Simulation summary

Within DFT (r2SCAN), KInSe2 [I-42d] is found to have a density of 3.95 g/cm³, an energy above competing phases of 36 meV/atom and a cohesive energy of 3.16 eV/atom.
Within DFT (r2SCAN), Fe2Co5Ni5 intermetallic [P4/mmm] is found to have an energy of formation of -0.04 eV per atom.